compound	symmetry	system	theory	E_surf [J m⁻²]
KNbO3	Pm-3m	(211) surface	DFT (r2SCAN)	0.8
orthorhombic RuCuO4	Cmmm, #65	(010) surface	DFT (r2SCAN)	0.7
orthorhombic calcium metagermanate perovskite	-	(210) surface	DFT (r2SCAN)	1.3
orthorhombic Zn2GeSiN4	Pmn21, #31	(120) surface	DFT (r2SCAN)	1.6
orthorhombic Lu2NaF7	Cmm2, #35	(010) surface	DFT (r2SCAN)	0.4
trigonal molybdenum hemicarbide	P-31m, #162	(0001) surface	DFT (r2SCAN)	3.0
orthorhombic FeMo5V6	Immm, #71	(123) surface	DFT (r2SCAN)	2.8
Tl3BSe2S	P21/m	(10-1) surface	r2SCAN+rVV10	0.3
Mn3Au11	C2/m	(001) surface	DFT (r2SCAN)	1.2
orthorhombic SbAsSe3	Pnma, #62	(102) surface	r2SCAN+rVV10	0.2
monoclinic ZnMg5O6	C2/m, #12	(131) surface	DFT (r2SCAN)	1.1
trigonal barium zinc tantalum oxide	P-3m1, #164	(01-12) surface	r2SCAN+rVV10	1.2
orthorhombic GaZrHf2C	Cmcm, #63	(001) surface	DFT (r2SCAN)	2.1
trigonal ZnCaTeS	P3m1, #156	(10-10) surface	DFT (r2SCAN)	0.4
tetragonal Cu2ThSi2	I4/mmm, #139	(103) surface	DFT (r2SCAN)	1.3
tetragonal W2Ta5	I4/mmm, #139	(110) surface	DFT (r2SCAN)	2.8
monoclinic Ba3Sb2S7	C2/c, #15	(001) surface	r2SCAN+rVV10	0.4
rhombohedral diholmium trisulfide	R-3c, #167	(0001) surface	r2SCAN+rVV10	0.6
tetragonal NbTi4N4	I4/m, #87	(310) surface	DFT (r2SCAN)	1.7
orthorhombic NdCoO3	Pnma	(120) surface, no spin	DFT (r2SCAN)	1.9
PbSb2O6-type calcium metaantimonate	-	(10-11) surface	DFT (r2SCAN)	1.1
orthorhombic Au3Sr2As	Fmmm, #69	(110) surface	DFT (r2SCAN)	0.6
triclinic Ti2ON2	P1, #1	(11-3) surface	r2SCAN+rVV10	1.4
rhombohedral Ga3NiHf2	R-3m, #166	(11-20) surface	DFT (r2SCAN)	1.7
Na3Sr2SbO6	C2/m	(131) surface	DFT (r2SCAN)	0.6
orthorhombic CdDyCsTe3	Cmcm, #63	(130) surface	DFT (r2SCAN)	0.3
trigonal Al2CuRh3	P-3m1, #164	(10-12) surface	DFT (r2SCAN)	2.2
monoclinic TaRuSr2O6	C2/m, #12	(111) surface	DFT (r2SCAN)	1.4
cubic NbTl3Se4	I-43m, #217	(110) surface	r2SCAN+rVV10	0.3
monoclinic Al2Ca3As4	C2/c, #15	(001) surface	r2SCAN+rVV10	0.8
In3Se4	I-42m	(211) surface	r2SCAN+rVV10	0.3
hexagonal ZnCo3GdB	P6/mmm, #191	(11-22) surface	DFT (r2SCAN)	1.9